DFT results

product adduct in the gas-phase ligand-exchange reaction of RuHCl₃ with BH₃ to give RuH₂Cl₂ and BH₂Cl, spin singlet
functional: ωB97X-D3(BJ)
q_Hirshfeld (first reactant fragment): -0.08 e